HSE06 gives Ga on Al's site next to Mg on Al's site in wurtzite AlN (P63mc) (charge 0, spin 1/2, about Cs symmetry, nucleus: N with 2 Al at 1.90 Å, 1 Ga at 1.96 Å and 1 Mg at 2.24 Å, with the most spin) a p-projected spin magnetization within the atom's PAW sphere of 0.437 electrons.
HSE06 predicts that Ca on the Al site adjacent to Si on the Al site (CaAl–SiAl) in corundum (aluminium oxide) (charge +2, spin 1, about C1 symmetry, nucleus: O with 3 Al at 1.86 to 1.94 Å, 1 O at 2.13 Å and 1 Ca at 2.14 Å, 5.82 Å from the atom with the most spin) has a p-projected spin magnetization within the atom's PAW sphere of 0.369 electrons.
HSE06 predicts that Be on the Ga site adjacent to Fe on the Ga site (BeGa–FeGa) in beta-gallia (C2/m) (charge -1, spin 5/2, on the Ga site with 4 O at a mean 1.84 Å and the Ga site with 6 O at a mean 2.00 Å, about C1 symmetry, nucleus: O with 2 Ga at 1.83 Å and 1 Fe at 1.97 Å, 1.97 Å from the atom with the most spin) has a p-projected spin magnetization within the atom's PAW sphere of 0.076 electrons.
HSE06 gives Sn on the Hf site adjacent to a Cu interstitial defect (Sn_Hf–Cu_i) in m-hafnium dioxide (charge 0, spin 1/2, about C1 symmetry, nucleus: O with 3 Hf at 2.12 to 2.26 Å and 1 Sn at 2.21 Å, 2.21 Å from the atom with the most spin) (remark: this charge is never the stable one) a p-projected spin magnetization within the atom's PAW sphere of 0.033 electrons.